DFT results

CsTm2Cu3Se5 (space group Cmcm) by r²SCAN => mh* along a 0.71 m₀, hole effective mass along the c axis 1.1 m₀, hole effective mass along b 2.2 m₀
Co2InBr8 (space group C2/m) by r2SCAN+U+rVV10 => hole effective mass along b 0.61 m₀, hole effective mass at 16° from the normal to the bc plane 7.4 m₀, hole mass 16° off the c-axis 22 m₀
KLiSnAs2 (space group C2/m) by r2SCAN+rVV10 => hole effective mass along b 0.33 m₀, mh* along a 3.7 m₀
Cs4PaSe4 (space group I-42m) by r2SCAN+rVV10 => hole effective mass in the ab plane 22 m₀, hole effective mass along the c axis 45 m₀
Sr3Al2TiO8 (space group P-3m1) by r²SCAN => hole effective mass in the ab plane 3.6 m₀, hole effective mass along the c axis 13 m₀
PbYCuSe3 (space group Cmcm) by r²SCAN => mh* along a 0.56 m₀, hole effective mass along b 1.9 m₀, hole effective mass along the c axis 1.9 m₀
FrCaBiCl6 (space group P312) by r2SCAN+rVV10 => hole effective mass in the ab plane 11 m₀, hole effective mass along the c axis 22 m₀
K5CmO5 (space group C2/m) by r²SCAN => hole effective mass along b 0.40 m₀
C20H10O2 (space group C2/c) by r2SCAN+rVV10 => hole effective mass along b 5.3 m₀, mh* along a 24 m₀
CsPbBiCl6 (space group P312) by r2SCAN+rVV10 => hole effective mass along the c axis 8.2 m₀
KPbMnCl6 (space group C2/c) by r2SCAN+U+rVV10 => hole effective mass at 27 degrees from the crystallographic a direction 3.0 m₀, hole effective mass along b 5.0 m₀, hole effective mass along [101] 5.5 m₀
K3IrCl7 (space group Cm) by r2SCAN+rVV10 => hole effective mass along b 2.4 m₀, mh* along a 4.5 m₀